Calculated properties

AlNi [Pm3̄m], vanadium atom occupying an Al lattice site | DFT (PBEsol) (remark: not checked against measurements) | relative formation energy of V (most stable site = 0) under extreme Ni-rich conditions, at which a native defect forms at no energy cost: 0.00 eV | relative formation energy of V (most stable site = 0) under extreme Al-rich conditions, at which a native defect forms at no energy cost: 0.31 eV | E_f − E_f,min for V sites at mid-range chemical potentials: 0.00 eV